Within optPBE-vdW, Sb$_{4}$Se$_{3}$ (R$\bar{3}$m, rhombohedral) (remark: doubtful: differences from other cells or methods may come from unequal k-meshes, smearings or other settings; without LO-TO splitting) is found to have a highest-frequency Γ mode without LO–TO splitting of 187 1/cm.
W$_{2}$Ti$_{2}$Ge$_{3}$Si$_{5}$ (P4mm, tetragonal) was studied in r2SCAN meta-GGA, where its ρ$_{calc}$ equals 7.939 g/cc, its average nearest-neighbor distance equals 2.648 Å, its a-axis length equals 4.588 Å, its c-axis lattice parameter equals 8.165 Å and its ⟨d⟩ from the Ti site to its 10 NNs equals 2.686 Å.
Within r2SCAN meta-GGA, LiScAuGa (F$\bar{4}$3m, cubic) is found to have a reciprocal of the direction-averaged inverse hole effective mass of 0.350 mₑ.
Ta$_{6}$AgAu$_{3}$ (Amm2, orthorhombic) was studied in EAM (force field) (remark: doubtful: it relaxed to a cell whose proportions differ from the given one's by over 8%), where its V/N equals 18.2 Å3/atom.